Compound	Symmetry	Case	Functional	Remark	Result
intermetallic FePtPdNi	I-4m2, no. 119	-	SevenNet-l3i5 (machine-learned potential)	-	ΔH_f -0.10 eV atom⁻¹
ordered Hg0.5Cd0.5Se0.5Te0.5	P-4m2, no. 115	-	Stillinger-Weber (force field)	-	Voigt–Reuss–Hill shear modulus 19.89 GPa; polycrystalline Young's modulus (Hill) 52.29 GPa; elastic tensor component C11 74.92 GPa; elastic tensor component C12 28.41 GPa; elastic tensor component C13 36.94 GPa; elastic tensor component C33 67.81 GPa
ordered Ba0.8Sr0.2O	I4/m, no. 87	-	PBEsol	-	Debye characteristic temperature from elastic data 316.0 K
C10H10Br2N2	P-1, no. 2	pressure: 4 GPa	HSE06+D3(BJ)	-	effective mass of electrons 1.66 m₀
sodium thallium iron oxide (Na2TlFeO4)	P2/m, no. 10	-	r2SCAN	-	effective mass of electrons 0.49 m₀
SbGaCl6	C2	-	r²SCAN+D3(BJ)	-	ΔH_f -1.15 eV atom⁻¹
P4Se2S3	C2/c, no. 15	-	r²SCAN+rVV10	doubtful: it includes the strain energy of another functional's geometry	ΔH_f -0.06 eV atom⁻¹
cobalt gallium selenide (Co2Ga2Se5)	P-3m1, no. 164	-	BEEF-vdW	-	ΔH_f -0.33 eV atom⁻¹